First-principles data

Compound & Space group & System & Theory & Remark & Result \\
\hline
NaCl-type YbS & - & (001) slab, 17.0 Å film & r²SCAN & - & film thickness t from the outermost nuclear positions 14.01 angstrom \\
Au & I4/mmm, No. 139 & (001) slab, 7.2 Å film & GGA-PBEsol & - & film thickness t from the outermost nuclear positions 5.632 angstrom \\
SrAlGeH & P3m1, No. 156 & (11-20) slab, 8.5 Å film & GGA-PBEsol & - & film thickness t from the outermost nuclear positions 8.718 angstrom; minimum nearest-neighbour distance 1.667 angstrom \\
antifluorite Li2S & Fm-3m & (111) surface, 16.4 Å film & GGA-PBEsol & doubtful & film thickness t from the outermost nuclear positions 14.53 angstrom; minimum nearest-neighbour distance 2.416 angstrom \\
α-quartz SiO2 & P3221, No. 154 & (0001) slab, 18.4 Å film & GGA-PBE & - & film thickness t from the outermost nuclear positions 17.68 angstrom; minimum nearest-neighbour distance 1.533 angstrom \\
rock-salt LiCl & - & (001) slab, 10.1 Å film & GGA-PBEsol & - & film thickness t from the outermost nuclear positions 7.747 angstrom \\
ordered Sn0.4Ge0.6Se0.2Te0.8 & Cm, No. 8 & (010) slab, 6.3 Å film & GGA-PBEsol & doubtful: the k-mesh, or the interpolation on it, may be too coarse & film thickness t from the outermost nuclear positions 4.295 angstrom; minimum nearest-neighbour distance 2.340 angstrom \\
β-SbO2 & - & (001) slab, 9.1 Å film & GGA-PBEsol & - & film thickness t from the outermost nuclear positions 8.217 angstrom \\